crystal, space group, case, functional, remark, result
disilicon dinitride oxide, #36, "point defect Zn_Si, charge -1, spin 1/2, about C1 symmetry, nucleus: Si with 1 O at 1.62 Å and 3 N at 1.71 to 1.73 Å, 1.73 Å from the atom with the most spin, the lower in isotropic coupling's size of 2 such", PBEsol on HSE06 geometries, -, net spin within the atom's Voronoi cell 0.005 electrons
isolated neutral F–Ni atom pair, -, "b = 0 trajectory on the lowest electronic state found, as a function of relative translational energy", scalar-relativistic LDA, not checked against measurements, distance of closest approach at 1000 eV 0.3949 Å; distance of closest approach at 3000 eV 0.2519 Å
wurtzite Al0.67Sc0.33N doped with 8.33% Ga on the cation sites, -, "(0001) film, +1% biaxial strain, one Al28Sc16Ga4N48 SQS, single-domain", DFT-LDA, not checked against measurements, elastic modulus C11 301 GPa; elastic modulus C12 155 GPa; elastic modulus C13 138 GPa; elastic modulus C33 167 GPa; elastic modulus C44 106 GPa
reaction Co(tmeda)Cl2* + H* → Co(tmeda)Cl* + HCl* on Al/Co-terminated CoAl(110), -, tmeda: tetramethylethylenediamine, r²SCAN+rVV10//rev-vdW-DF2, this method puts whole depositions too far uphill; the energy of spin polarization is rev-vdW-DF2's; the slab's lower magnetic state isn't used, "surface reaction energy ΔE, each adsorbate in its own cell 1.18 eV"
the reaction CHNH* → CH* + NH* on Si-terminated ZrSi2(021) (axes c < a < b), -, -, rev-vdW-DF2, this method missed its lab check, activation energy from the adsorbed reactant 0.77 eV
reaction Ru(C6H6)(chd)* → Ru(chd)* + C6H6* on Al-terminated RuAl(100), -, "chd: 1,3-cyclohexadiene", harmonic transition-state theory on rev-vdW-DF2, "this method missed its lab check on barriers; only an estimate, as no saddle converged", "log10(kf/s⁻¹) at 200 °C -2.8; log10(kf/s⁻¹) at 300 °C -0.1; log10(kf/s⁻¹) at 400 °C 1.9; log10 of the reverse rate constant in s⁻¹ at 300 °C, per site at unit coverages -21.4; log10 of the fraction of gas-phase collisions with the surface that lead to reaction at 300 °C -12.2"
S in place of one Ir atom 2.2 Å below the Ir(111) surface, -, -, rev-vdW-DF2, -, perpendicular height of sulfur measured from the outermost atoms of the clean surface -1.47 Å; off-center displacement of S 0.71 Å; nearest S–Ir separation 2.29 Å; partial charge on S from Bader analysis -0.04 e; Δr_max (host atoms) 0.13 Å
C, Fd-3m, "B migration by the vacancy mechanism, path: the lowest for long-range travel, on C's site, paired with a vacancy of C, charge -1", DFT (PBEsol), the same calculation in r2SCAN missed its lab check, "lowest principal component of the activation elastic dipole tensor, transition state minus the orientation average of the ground state (positive if the crystal expands) -25.9 eV; middle eigenvalue of ΔP = P_saddle − ⟨P_ground state⟩, with ⟨ ⟩ the average over orientations (positive for lattice expansion) 8.2 eV; highest principal value of the activation elastic dipole tensor (saddle point minus orientation-averaged ground state, positive for expansion) 12.2 eV"